Calculated properties

Ruddlesden-Popper SnBa₂O₄ by r2SCAN -> G 56 GPa, E-modulus 144 GPa
HfOS in P4/nmm by QSGW -> lowest direct quasiparticle bandgap at the QSGW level 2.55 eV
Al₄NiNdGe₂(0001) surface in R3̄m, non-spin-polarized by r2SCAN -> work function Φ 2.07 eV
ScLa₂O₃ in Immm by PBEsol -> bulk elastic modulus 132 GPa
NaCuMgTiO4 in P21/m by r2SCAN+U -> high-frequency dielectric constant ε∞ 4.57, lowest optical phonon frequency at Γ 62 cm-1, frequency of the highest optical mode at the Γ point (LO–TO splitting included) 765 cm-1, frequency of the softest polar mode 86 cm-1, static birefringence Δn(0) 6.53
ZnNa₄P₂ in R3̄m by r2SCAN -> crystal density 2.09 g/cm³, E_hull (compound itself excluded from the hull) 7 meV atom⁻¹, cohesive energy 2.31 eV atom⁻¹
Zn₃Cu₂Li₁₉Si₈ in P4̄ by r2SCAN -> enthalpy of formation -0.27 eV atom⁻¹
spinel Al₂ZnS₄ by G0W0@r2SCAN (with r2SCAN's spin-orbit coupling added) -> calculated lowest direct energy gap at the G0W0 level including spin–orbit interaction 4.01 eV, calculated G₀W₀+SOC gap difference Eg(direct) − Eg(fundamental) 0.00 eV
Sr₂Br₃F₁₃(11̄1) surface in P1̄ by r2SCAN -> IP 7.89 eV
TiGd₂O₅ in Pnma by HSE06, on the structure from r2SCAN, of the electrons alone, at long wavelengths -> birefringence δ 0.021, index of refraction 1.988
Ga₃OCl₅(111̄) surface in P2₁/c by r2SCAN+rVV10 -> specific surface energy 0.14 J/m^2
GaCsSi₇Te₁₂ in P1 by HSE06 -> magnetization M 0.00 μB per atom
In₂RhNi in P4/mmm by r2SCAN+rVV10 -> volume 15.6 Å³/atom
MoNbSi₄ in P4/mmm by r2SCAN -> crystal density 5.97 g/cm³, E_hull (compound itself excluded from the hull) 62 meV atom⁻¹, cohesive energy 5.56 eV atom⁻¹, density of states at the Fermi energy 0.21 per eV per atom
Zr₄MgN₆ in C2/c by r2SCAN -> volume 12.9 Å³/atom
K3TaSeS3 in R3c by DD-r2SCANH with spin-orbit coupling -> calculated band gap 4.43 eV
Sn₂KCsO₃ in R3̄m by HSE06 -> calculated minimum vertical gap between the valence and conduction bands 1.49 eV
C40 VSi2 in P6422, spin-orbit: if heavy by isotropic Eliashberg theory in r2SCAN -> r2SCAN superconducting transition temperature from isotropic Eliashberg theory including any spin-orbit correction 0.6 K
Al₂KGeAs in P3m1 by HSE06 -> calculated minimum vertical gap between the valence and conduction bands 0.72 eV
Sc₂TeO₆ in P4₂/mnm by DD-r2SCANH with spin-orbit coupling -> excess of the smallest direct bandgap over the fundamental bandgap at the DD-r2SCANH level 0.00 eV
ZnHgCuAgI₆ in C2 by DD-r2SCANH with spin-orbit coupling -> calculated band gap 2.39 eV
TaHg₂Bi₂O₄F₄ in P2₁/c by r2SCAN+rVV10 -> minimum plasma energy over polarizations 0.02 eV, ωp,mid/ωp,max (principal values) 0.66, fraction of incident solar radiation absorbed by a flat surface 64 %, daylight transmittance at a film thickness of 10 nm 83 %, Q_LSP (−ε′/ε″) at 633 nm 0.00, R(633 nm) 37 %
ScMgS₂ in R3̄m by r2SCAN -> bulk elastic modulus 90 GPa
Bi₂Se₃ in Fddd, carriers: electrons by HSE06 with spin-orbit coupling where it matters, at 300 K -> electron density-of-states effective mass (HSE06) 0.42 m0